Computed values

Q: What does r2SCAN + T-matrix give for a Mo-on-Si substitution (MoSi) in zincblende SiC (in the q = +2 charge state) (remark: not checked against measurements; the defect's scattering is probably a little low; a weak resonance can come from the cell's size)?
A: The phonon-scattering resonance frequency f_res is 5.4 THz.